Calculated properties

Calculations on InTi₂N (R3m, no. 160) with SG4 yield a ΔH_f of -1.17 eV per atom.

Calculations on GaSc₃ (Immm, no. 71) with SevenNet-0 (machine-learned potential) (remark: without LO-TO splitting) yield a highest-frequency Γ mode without LO–TO splitting of 198 cm-1.

Calculations on CaMnO2 (P4/mmm) (spins up-down-up-down) with r2SCAN meta-GGA yield a magnetic moment of 0.00 Bohr magnetons per atom.

In experiments on unstrained NiPt2Fe (ferronickelplatinum, P4/mmm), a = 3.871, c = 3.635 Å and the density is 15.39 g/cm³ (calculated from X-ray cell). With r2SCAN meta-GGA, we obtain for NiPt₂Fe (P4/mmm, no. 123) (biaxial ε_∥ = -1.5%, (001) plane) an a-axis length of 3.797 Å, a c of 3.703 Å, a mass density of 15.70 g/cm³, a mean nearest-neighbour distance of 2.652 Å, a shortest Ni–neighbor distance in the first coordination shell of 2.652 Å and a longest Ni bond length in the first coordination shell of 2.685 Å.